Simulation summary

## Ge-Ge bond cleavage by F⁻ in the germanium cluster model Ge(GeH₃)(OH)₂-GeH₃ in water, 3 further explicit waters, etchant at 1 mol/L, direct path with no adduct
PBE0-D3(BJ)/SMD//B3LYP-D4 results
remark: this method missed its lab check
reactant-complex free energy at 25 °C, referenced to the free reactants: 24.9 kJ/mol
relative Gibbs free energy of TS1 (Ge-F bond making, Ge-Ge bond breaking, 25 °C, separated reactants = 0): 110.3 kJ/mol
ΔG of the intermediate vs. separated reactants (bond broken, new group bound to the center, 25 °C): 98.5 kJ/mol
relative Gibbs energy of TS2 (hydrogen transfer, 25 °C, separated reactants as zero): 114.9 kJ/mol
G(product complex) − G(separated reactants) at 25 °C: 49.4 kJ/mol

## a-C:H with 36 at.% H (modeled as C₉₆H₅₄), one H2O molecule, at one cell's lowest site, centred 2.35 Å from the nearest atom of the undisturbed glass, closest contact H to H 1.95 Å
r²SCAN+rVV10 results
remark: not checked against measurements; the glass is a bond-switching model; for the intact gas, which may also react with the glass
dissolution energy (referenced to the free gas, negative if favorable): -0.45 eV
zero-point vibrational energy (ZPVE) correction to the solution energy: 0.05 eV

## surface reaction between Al(CH₃)₃Cl* and WOCl₃* giving Al(CH₃)₂Cl* and WO(CH₃)Cl₃* on tungsten (110)
harmonic transition-state theory on r²SCAN+rVV10//rev-vdW-DF2 results
remark: the same calculation in rev-vdW-DF2 missed its lab check on barriers; the barrier may be far too high, as the path may not begin at the reactant's lowest pose; only an estimate, as no saddle converged; further bonds break past the saddle
log10 of the reverse rate constant in s⁻¹ at 300 °C, per site at unit coverages: -8.5

## amorphous In-Ga-Zn oxide (In:Ga:Zn = 4:1:1), In atom (bonded to 6 O; 2.87 Å from the defect) at interstitial H (charge +1; as a hydroxyl; nearest metals In at 2.7 Å, Ga at 2.7 Å, In at 2.7 Å, In at 2.8 Å and In at 2.9 Å)
LAK on r²SCAN geometries results
remark: such values missed their lab check, which had only other elements; a learned potential made the glass
¹¹⁵In C_Q: 165 MHz